PBEsol run on cadmium mercury zinc sulfide Cd2HgZn3S6 [#156], biaxially strained by +2% in the (10-10) plane, cell otherwise fixed (remark: without LO-TO splitting) finished: highest zone-center phonon frequency = 316 cm⁻¹
PBEsol run on AgInS2 [P-4m2] (remark: without LO-TO splitting) finished: highest zone-center phonon frequency = 289 cm⁻¹
r2SCAN+D3(BJ)-ATM run on gallium vanadium oxide GaVO4 [#227] (remark: without LO-TO splitting) finished: highest zone-center phonon frequency = 996 cm⁻¹
PBEsol run on AuGeSiP3 [Cm] (remark: without LO-TO splitting) finished: highest zone-center phonon frequency = 482 cm⁻¹